Calculated properties

Compound & Symmetry & Theory & Distance to the next valence band [eV] \\
\hline
Cs$_2$La$_2$Ti$_3$O$_{10}$ & Fmm2 & r2SCAN & 0.00 \\
C$_6$H$_4$CuNO$_2$ & Fdd2 & r2SCAN+rVV10 & 0.00 \\
Na$_2$Li$_2$PtO$_4$ & C2/m & r2SCAN & 0.13 \\
CsTlGeF$_6$ & P312 & r2SCAN & 1.27 \\
Sr₂NbWN₅ & Cmc2₁ & r2SCAN & 0.04 \\
NaLiZnH4 & Cmcm & r2SCAN & 0.00 \\
K2LaAtO6 & Fm-3m & r2SCAN & 0.00 \\
C4H9NO & P21/c & r2SCAN+rVV10 & 0.00 \\